DFT results

Measurements on HgTe (F-43m) find an ionisation energy of 5.5 eV (photoelectric threshold). PBEsol gives a (110) slab of cubic HgTe (space group F-43m, no. 216) (11.5-Å-thick slab) an IP of 4.84 eV.

PBEsol predicts that a (001) slab of barite-type KO4Cl (3.6-Å-thick slab) has an IP of 7.31 eV.